We ran r2SCAN+rVV10 on the reaction Si-N + H2 → Si-H + H-N of one molecule with one Si-N bond in hydrogenated a-SiCN containing 39 atom % H (Si36N22C28H54 supercell) (at one 1.79 Å bond picked for a low transition state, with the attacked Si bonded to 1 N and 3 C, and the leaving N to 3 Si at angles of 106° and 115° to the bond, in the product) (remark: the glass is a bond-switching model) and found that its Bader charge on Si at the site of attack is 2.76 e, its Bader charge q(N) of the leaving atom is -1.97 e, its net Bader charge on the reacting molecule's attacking H is -0.67 e and its atoms-in-molecules (AIM) net charge of the transferred hydrogen is 0.43 e.
We ran r2SCAN+rVV10 on the reaction Si-O + HBr → Si-Br + H-O of one molecule with one Si-O bond in amorphous phase of SiO2 (at one 1.62 Å bond picked as typical, with the attacked Si bonded to 4 O, and the leaving O to 2 Si at an angle of 128° to the bond, in the product) (remark: a learned potential made the glass) and found that its Bader charge on Si at the site of attack is 3.13 e, its Bader charge q(O) of the leaving atom is -1.49 e, its q_Bader(Br of the molecule) is -0.66 e and its atoms-in-molecules (AIM) net charge of the transferred hydrogen is 0.67 e.